Simulation summary

Within rev-vdW-DF2//r2SCAN+rVV10, the reaction O-H* + Hf(MeCp)2Me2 → O-Hf(MeCp)Me2* + MeCpH (Hf(MeCp)2Me2 = dimethylbis(methylcyclopentadienyl)hafnium) at a full inhibitor layer of acetylacetone (enol) (bound by Hacac + OH* → C5H7O2* + H2O; 3.3 per nm²), less one molecule per cell, on a-HfO2 slab with 6.7 surface OH per nm² (1.19 nm² supercell) (remark: not checked against measurements; from a constrained structure, not a true saddle; one patch of a glass that a learned potential made) is found to have a transition-state level, with the zero of energy at the separated reactants of 3.49 eV, an activation barrier relative to the adsorbed state of 4.12 eV and a transition-state energy difference between the inhibited and uninhibited surfaces (inhibited − uninhibited, each at its best site) of 3.36 eV.
Within r2SCAN+rVV10, the reaction Ru(EtCp)2 → C14H17Ru* + H* (by C-H scission; Ru(EtCp)2 = bis(ethylcyclopentadienyl)ruthenium) at a full inhibitor layer of butylsilane (bound by SiH3(nBu) → SiC4H10* + H2; 6.3 per nm²) on clean Ru(0001) (1.57 nm² supercell) (remark: not checked against measurements; a surface atom is drawn up, over an unknown barrier; from a constrained structure, not a true saddle; the reference layer relaxed to a lower form) is found to have a transition-state level, with the zero of energy at the separated reactants of 6.13 eV, an activation barrier relative to the adsorbed state of 6.81 eV and a transition-state energy difference between the inhibited and uninhibited surfaces (inhibited − uninhibited, each at its best site) of 8.42 eV.
The reaction Mo(CO)6 → Mo(CO)5* + CO* at a full inhibitor layer of thiophene (bound by thiophene → C4H3S* + ½ H2; 3.9 per nm²) on bare TiN(100) (1.78 nm² cell) was studied in rev-vdW-DF2//r2SCAN+rVV10 (remark: not checked against measurements; from a constrained structure, not a true saddle; the inhibitors move aside, over an unknown barrier), where its transition-state level, with the zero of energy at the separated reactants equals 2.36 eV and its transition-state energy difference between the inhibited and uninhibited surfaces (inhibited − uninhibited, each at its best site) equals 2.93 eV.
Within rev-vdW-DF2//r2SCAN+rVV10, the reaction SiH3(NiPr2) → SiH2(NiPr2)* + H* (SiH3(NiPr2) = (diisopropylamino)silane) at a full inhibitor layer of butanethiol (bound by BuSH → C4H9S* + ½ H2; 6.1 per nm²), less one molecule per cell, on clean W(110) (1.48 nm² supercell) (remark: not checked against measurements; the reference layer relaxed to a lower form; the top may be a constrained point on the way into the layer) is found to have a transition-state level, with the zero of energy at the separated reactants of 0.81 eV.
The reaction CoCp(CO)2 → Co(C5H5)(CO)* + CO* (CoCp(CO)2 = dicarbonyl(cyclopentadienyl)cobalt) at a full inhibitor layer of acetylacetone (enol) (bound by Hacac → C5H7O2* + ½ H2; 2.7 per nm²) on bare Cu(111) (1.48 nm² cell) was studied in r2SCAN+rVV10 (remark: not checked against measurements; a higher saddle may lie on the way; the inhibitors move aside, over an unknown barrier), where its transition-state level, with the zero of energy at the separated reactants equals -0.55 eV, its activation barrier relative to the adsorbed state equals 0.21 eV and its transition-state energy difference between the inhibited and uninhibited surfaces (inhibited − uninhibited, each at its best site) equals 0.53 eV.